First-principles data

According to PBEsol+D3(BJ), Cu2ZnGeSe2STe (space group #1) (remark: doubtful: it includes the strain energy of another functional's geometry) has an energy of mixing ΔE_mix (reference states: Cu2ZnGeS3Te and Cu2ZnGeSe3Te, both in space group Cm) of 3.210 meV/atom.